DFT results

compound & system & theory & Sc-Br distance (bond that the reaction breaks) [Å] & Sc-Br Mayer bond order (bond that the reaction breaks) & H-Si distance (bond that the reaction breaks) [Å] & H-Si Mayer bond order (bond that the reaction breaks) & Sc-Si distance (bond that the reaction forms) [Å] & Sc-Si Mayer bond order (bond that the reaction forms) \\
\hline
encounter complex in the gas-phase silyl-transfer reaction between ScBr$_3$ and SiHCl$_3$ yielding Sc(SiCl$_3$)Br$_2$ and HBr & in the singlet electronic state & ωB97X-D3(BJ) & 2.44 & 1.01 & 1.46 & 0.95 & 3.71 & 0.00 \\